{"compound": "Zn8TeSe7", "space_group": "F-43m", "system": "Zn vacancy, site 16e at 0.62 0.62 0.62", "method": "r²SCAN with HSE06 band edges", "remark": "further charges may be stable", "unpaired electron number in the q = -1 state": 1, "unpaired electron number in the q = -2 state": 0.00}
{"compound": "cubic O8Ti3Zn2", "system": "substitutional Dy impurity at the Zn site (DyZn), under the most favorable growth conditions for the defect", "method": "r²SCAN with HSE06 band edges", "remark": "further charges may be stable", "formation energy at the VBM for charge state +1 [eV]": -2.24, "formation energy at the VBM for charge state 0 [eV]": 1.96}
{"compound": "MoxMn1−xB (x = 0.733)", "space_group": "Cmcm, orthorhombic", "system": "chemically disordered alloy", "method": "r²SCAN", "mean atomic volume [Å3/atom]": 10.0}
{"compound": "NaNbCl6", "space_group": "P21/c", "system": "neutral Cl vacancy, site 4e at 0.11 0.75 0.0, Cl-rich", "method": "r²SCAN+rVV10", "ΔEf without atomic relaxation [eV]": 3.05, "change in net magnetic moment [Bohr magnetons]": 1}
{"compound": "Mo2RuSe4", "space_group": "P-1, triclinic", "system": "substitutional Cl impurity at the Se site (ClSe), 2i Wyckoff site with reduced coordinates (0.28, 0.79, 0.78)", "method": "r²SCAN with HSE06 band edges", "(0/1+) donor level above the valence band [eV]": 0.88, "(0/1+) donor level below the conduction band [eV]": 0.03}
{"compound": "HfxTi1−xS3 (x = 0.633)", "space_group": "P21/m, monoclinic", "system": "chemically disordered alloy", "method": "HSE06", "bandgap calculated with spin–orbit coupling (SOC) [eV]": 1.59, "calculated direct gap Eg^dir [eV]": 1.62, "calculated band gap bowing parameter [eV]": 0.29}
{"compound": "CaO8Zn7", "space_group": "P3m1, trigonal", "system": "(11-20) slab, a half layer of Zn4O2 termination above O, from the bulk band edges", "method": "r²SCAN", "ionization potential [eV]": 5.59}
{"compound": "AlCu2Mn Heusler alloy", "system": "(110) slab, AlCu2Mn termination above AlCu2Mn", "method": "r²SCAN", "on-site magnetic moment μ of the outermost Mn atoms [Bohr magnetons]": 4.10}
{"compound": "HfO2", "space_group": "Pca21", "system": "Ta on Hf's site next to Y on Hf's site", "method": "r²SCAN", "metastable (2-/1-) double acceptor level above the valence band [eV]": 4.55}
{"compound": "AsIn2Pt8", "space_group": "P4/mmm, tetragonal", "system": "(101) slab, Pt termination above Pt", "method": "r²SCAN", "E_vac − EF [eV]": 5.06}
{"compound": "langasite-type Al3Ca3NbO14Si2", "system": "substitutional Li impurity at the Ca site (LiCa), under the most favorable growth conditions for the defect", "method": "r²SCAN with HSE06 band edges", "energy of defect formation with the Fermi level at the gap centre [eV]": 1.38}
{"compound": "Ga3N3OZn", "space_group": "P1, triclinic", "method": "r²SCAN with HSE06 band edges", "Fermi-level limit for hole doping measured upward from the top of the valence band [eV]": 2.16, "depth of the n-type pinning level below EC [eV]": 0.10}